{"compound": "V₅Ru₂", "space_group": "C2/m", "method": "PBEsol", "bulk modulus B_0 [GPa]": 249}
{"compound": "Mg₂V₃O₈", "space_group": "C2/m", "method": "PBEsol", "density of states within about 0.4 eV of the Fermi energy [states/eV per atom]": 0.368, "spin polarization near E_F [%]": 48.86, "maximum spin magnetic moment on a single atom [Bohr magnetons]": 0.677}
{"compound": "BaZn2Sb2", "space_group": "P4/nmm", "method": "HSE06", "calculated band gap [eV]": 0.00}
{"compound": "La2ZnIn", "space_group": "P4/mmm", "system": "(110) surface, 13.3 Å film", "method": "r2SCAN+SOC", "work function φ [eV]": 3.14}
{"compound": "Al₄Se₃S₂", "space_group": "C2/m", "method": "MACE-MPA-0 (machine-learned potential)", "V/N [Å³/atom]": 19.9}
{"compound": "pyrochlore In₂Ir₂O₇", "method": "PBEsol", "ΔE_f [eV/atom]": -1.20}
{"compound": "BaMg₂AgSi", "space_group": "I4mm", "method": "PBEsol", "c33 [GPa]": 72.20, "c44 [GPa]": 29.43, "Poisson's ratio (Voigt–Reuss–Hill average)": 0.264, "v_L (polycrystal) [km/s]": 4.386, "polycrystalline shear wave velocity [km/s]": 2.483, "Debye temperature from elastic constants [K]": 283.4}
{"compound": "CaMg₅Sc₄", "space_group": "P4/mmm", "system": "La on the Sc site (next to 8 Mg and 6 Sc), sublattice concentration 1/16", "method": "PBEsol", "density of states within about 0.4 eV of the Fermi energy [states/eV per atom]": 1.060}
{"compound": "PtCu₃Zn", "space_group": "C2/m", "system": "(100) face, slab thickness = 8.2 Å", "method": "vdW-DF-C09", "work function φ [eV]": 4.02}
{"compound": "HfNb4N5", "space_group": "I4/m", "system": "(100) surface, 14.1 Å film", "method": "PBEsol", "calculated band gap [eV]": 0.00}
{"compound": "Ni₉Sn₂Sb", "space_group": "I4/mmm", "method": "r2SCAN", "density of states within about 0.4 eV of the Fermi energy [states/eV per atom]": 0.839}
{"compound": "TaRh₂Al", "space_group": "P4/mmm", "method": "PET-OMAD-S (machine-learned potential)", "V/N [Å³/atom]": 14.3}
{"compound": "vanadium pentoxide", "space_group": "C2/m", "system": "N on the O site (3-fold site), sublattice concentration 1/20", "method": "r2SCAN", "total magnetic moment per cell [Bohr magnetons]": 1, "maximum spin magnetic moment on a single atom [Bohr magnetons]": 0.689}
{"compound": "V₂MoFe", "space_group": "Pmma", "method": "PBEsol+SOC", "net magnetic moment μ [Bohr magnetons per atom]": 0.10}
{"compound": "magnesium iodide", "space_group": "R-3m", "system": "freestanding sheet, 3 monolayers", "method": "rVV10", "ionisation energy [eV]": 6.46}
{"compound": "Ti₄AuAsN₂", "space_group": "P-6m2", "system": "(11-20) face, slab thickness = 7.7 Å", "method": "BEEF-vdW", "density of states within about 0.2 eV of the Fermi energy [states/eV per atom]": 0.583}
{"compound": "YScCu2O4", "space_group": "P-3m1", "system": "(11-20) surface, 6.7 Å film", "method": "MACE-MPA-0+D3(BJ) (machine-learned potential)", "surface energy σ [J m-2]": 1.17}
{"compound": "Ti₄AuIn₃", "space_group": "P4/mmm", "system": "(110) face, slab thickness = 6.2 Å", "method": "HISS", "remark": "doubtful: it includes the strain energy of another functional's geometry", "surface energy σ [J m-2]": 1.54}
{"compound": "Ba2SeH2", "space_group": "P-3m1", "method": "BLYP", "Debye temperature from elastic constants [K]": 229.7}
{"compound": "Pd₂Au₂AgCu₂", "space_group": "C2/m", "system": "(001) face, slab thickness = 17.7 Å", "method": "HSEsol", "work function φ [eV]": 4.80}
{"compound": "Hg₇Se₃Te₄", "space_group": "Cm", "system": "Ag on the Hg site (site 6 of 7), sublattice concentration 1/21", "method": "r2SCAN", "unit-cell parameter a [Å]": 7.824, "b lattice parameter [Å]": 4.516, "c-axis lattice parameter [Å]": 26.00, "avg. dopant–NN distance (4 neighbors) [Å]": 2.704, "volume change per atom [%]": -0.751}
{"compound": "InGaTe₃", "space_group": "Cmc2₁", "method": "r2SCAN+D3(BJ)", "remark": "doubtful", "k (193 nm)": 2.298}
{"compound": "W₂SeTe₃", "system": "As on the Te site (site 1 of 3) in a sheet, sublattice concentration 1/18", "method": "PBEsol", "remark": "doubtful", "substitution energy [eV]": 0.88}
{"compound": "InGaZnO4", "space_group": "R3m", "system": "Be substituting for Zn, 1 in 7", "method": "HSE06", "remark": "doubtful: it includes the strain energy of another functional's geometry", "substitution energy [eV]": -1.75}